DFT results

optB88-vdW//rev-vdW-DF2 gives the reaction Zr(CH3O)(MeCp)2* → Zr(MeCp)2* + CH3O* on Si-terminated ZrSi2(021) (axes c < a < b) (remark: the same calculation in rev-vdW-DF2 missed its lab check; the barrier may be far too high, as the top wasn't joined to the reactant; no saddle, as the path falls straight to the products) a peak energy of the proposed reaction pathway with respect to the adsorbed reactant of 0.90 eV.